Formula & Space group & Theory & Remark & Energy relative to the composition-weighted average of NbCu$_{2}$ and NbAg$_{2}$ in their P6/mmm forms [meV per atom] \\
\hline
Nb$_{2}$CuAg$_{3}$ & P$\bar{6}$m2 & rSCAN & doubtful: it includes the strain energy of another functional's geometry & 36.17 \\
Nb$_{2}$Cu$_{3}$Ag & P$\bar{6}$m2 & RPA@r2SCAN & - & 29.31 \\